As measured, bulk InN (P63mc) has a band gap of 0.7 eV (approximate). LDA (VWN) gives the (0 0 1) face of rock-salt indium nitride (9.4 Å slab) a computed band gap of 0.00 eV.

DFT (LDA) predicts that Ta substituting for W (site 2 of 4) in W4Re3 [I4mm] (5% Ta) has an a of 3.118 Å, a length of lattice vector c of 21.85 Å, an average distance from the impurity site to the 8 nearest atoms of 2.722 Å and a relative change in mean atomic volume of 0.268 %.